First-principles data

When C16H6Cl2N4 (P21/c, no. 14) is calculated with r2SCAN+rVV10, the hull distance is 372 meV atom⁻¹, the cohesive energy of the solid is 5.55 eV/atom and the mass per unit volume is 1.75 g cm⁻³.
We ran r2SCAN meta-GGA on Sc3MgGa2 (P-3m1) and found that its EFG V_zz (Mg) is -0.22 ×10²¹ V/m², its η_Q(Mg) is 0.00, its modulus of the magnesium nuclear quadrupole coupling e²Qq/h is 1.06 MHz and its highest Mg NQR frequency is 0.317 MHz.